Simulation summary

Rb2Ni2Si2O7 in P-31m by PBE+U => energy of formation -2.27 eV/atom